Calculated properties

As measured, undoped YCuO2 (phase not stated) has an optical gap of 3.5 eV. Within DFT-HSE06, Au substituting for Y in 2H-YCuO2 (P63/mmc) (1 in 8) (remark: doubtful) is found to have a calculated largest energy gap near the Fermi level of 1.862 eV.

The As_{Te} defect (site 1 of 3) in Cd₅MgTe₆ (P4̄m2, No. 115) (1-in-12 replacement) was studied in DFT-HSE06, where its calculated largest energy gap near the Fermi level equals 1.491 eV and its calculated energy separation between the highest filled and lowest empty states equals 0.000 eV.

The V_{N} (q = 0) defect (site 1 of 6) in Al₂ScN₃ (Cm, No. 8) (36-atom supercell) was studied in DFT-PBEsol, where its calculated largest energy gap near the Fermi level equals 1.246 eV and its calculated energy separation between the highest filled and lowest empty states equals 0.369 eV.

LuCsTe₂ (P6₃/mmc, No. 194) was studied in HSEsol, where its calculated largest energy gap near the Fermi level equals 1.899 eV and its calculated energy separation between the highest filled and lowest empty states equals 1.899 eV.